ZnHgSeTe [P3m1]
functional: PBE0
computed band gap E$_{g}$: 0.77 eV

Ir$_{3}$Co [Imm2], 120-degree spiral spin configuration
functional: HSE06
computed band gap E$_{g}$: 0.00 eV